GaAl2As3 (space group P3m1) by HSE06@PBE → calculated direct gap E_g,dir 1.640 eV
ordered MoSi0.5Ge1.5 (space group Pm), at 10 GPa by PW91 → volume per atom 15.0 Å^3/atom
Pt1 S4 Zr1 (space group P2/m), +2% uniaxial strain along [010] by GW (G0W0@PBE) → calculated direct gap E_g,dir 1.424 eV
Ba1 O6 Pb1 Zr2 (space group Pmm2) by DFT (PBE) → electron effective mass m* 0.70 m₀
ordered W0.5Mo0.5VO5 (space group P-4), +2% uniaxial strain along [100], other dimensions held by DFT (PBEsol) (remark: doubtful: the k-mesh, or the interpolation on it, may be too coarse) → magnetization M 0.13 μ_B/atom
Au1 Br6 In1 Rb2 (space group Fm-3m) by hybrid DFT (HSE06) → calculated E_gap 0.00 eV
B1 In1 N2 (space group P3m1) by PET-OMAD-S (machine-learned potential) (remark: doubtful: the cell is unstable against strain in DFT) → elastic tensor component C11 97.85 GPa, elastic tensor component C12 248.5 GPa, elastic tensor component C13 110.1 GPa, elastic tensor component C33 547.2 GPa, elastic tensor component C44 62.78 GPa
Ag1 Co1 Cu2 (space group P4/mmm), at 2.5 GPa by PET-OMat-S (machine-learned potential) → volume per atom 12.9 Å^3/atom